Calculated properties

formula, method, remark, computed Tauc gap [eV], index of refraction (n) for 633 nm light
"melt-quenched amorphous HfO2–Ta2O5 (71 mol% HfO2, 29 mol% Ta2O5)", r²SCAN with HSE06's shift, a learned potential made the glass, 4.91, 2.099
"melt-quenched amorphous SiO2–Al2O3–MgO–B2O3 (67.4 mol% SiO2, 11.6 mol% Al2O3, 16.3 mol% MgO, 4.7 mol% B2O3)", r²SCAN with HSE06's shift, a learned potential made the glass, 6.42, 1.552